Calculated properties

Task: estimate the PBEsol on HSE06 geometries result for a carbon substitutional on oxygen paired with a tungsten substitutional on hafnium (C_O–W_Hf) in m-HfO2 (charge -1, spin 1/2, on the O site with 4 Hf at a mean 2.20 Å, about C1 symmetry, nucleus: Hf with 6 O at 2.06 to 2.24 Å and 1 C at 2.29 Å, 3.53 Å from the atom with the most spin) (remark: hardly checked against measurements for such a metal; the isotropic part lacks core polarization).
Answer: isotropic component of the ¹⁷⁷Hf hyperfine tensor -5.64 MHz and dipolar ¹⁷⁷Hf hyperfine coupling constant T (A∥ = a_iso + 2T) -0.62 MHz